{"formula": "MgCuP(210) slab", "sg": "#62", "case": "top layer P, then Mg, from the bulk band edges", "xc": "DFT (r2SCAN)", "valence band maximum below the vacuum level [eV]": 4.02}